Calculated properties

Calculations on trigonal Mg3Nb6O11 (P-3m1, trigonal) (-2.25% (0001) biaxial strain) with hybrid DFT (HSE06) yield a theoretical smallest direct gap of 1.677 eV, an energy relative to the unstrained cell of 15.59 meV/atom and a mean in-plane stress, positive in tension of -9.346 GPa. Calculations on tetragonal Al10Co2NbTaTi2 (I4/mmm, tetragonal) with HISS yield a theoretical band gap of 0.0 eV. Calculations on monoclinic CrMoSb4 (Cm, monoclinic) (+1.2% (001) biaxial strain) with DFT (r2SCAN) yield a volume of 22 Å³ per atom. With DFT (r2SCAN), we obtain for trigonal Co3Ir3Mo4 (P3m1, trigonal) a density of states within about 0.2 eV of the Fermi level of 0.920 states/eV per atom, a spin polarisation near the Fermi level of -18.16 % and a largest spin moment on one atom of 1.973 μB. Calculations on hexagonal Al2B6Mg (P6/mmm, hexagonal) with PET-OMAD-S (machine-learned potential) yield a volume of 9 Å³ per atom. Calculations on monoclinic Cu4MgSn (C2/m, monoclinic) with DFT (r2SCAN) yield a formation energy of 0.0 eV per atom. Calculations on orthorhombic Au2BiK4P (Amm2, orthorhombic) with PET-OMAD-S (machine-learned potential) yield a lowest optical phonon at the zone centre (negative if imaginary) of 31.55 cm⁻¹. With DFT (PBEsol), we obtain for tetragonal Ir8Ni (I4/mmm, tetragonal) a density of states within about 0.2 eV of the Fermi level of 1.062 states/eV per atom, a shear modulus (Hill average) of 209.8 GPa, a Young's modulus (Hill average) of 528.6 GPa, an elastic constant C11 of 667.3 GPa, an elastic constant C12 of 181.9 GPa and an elastic constant C13 of 251.2 GPa. With DFT (PBEsol), we obtain for ZrNi3Ge2 (P63/mmc) a formation energy of -0.6 eV per atom. With DFT (PBEsol), we obtain for orthorhombic NO2YZr (I212121, orthorhombic) (at p = 8 GPa) a volume of 13 Å³ per atom. With TM, we obtain for CuAsTe (Pbcn) a density of states within about 0.4 eV of the Fermi level of 0.208 states/eV per atom. With DFT (PBEsol), we obtain for orthorhombic HfNb11 (Immm, orthorhombic) a volume of 18 Å³ per atom.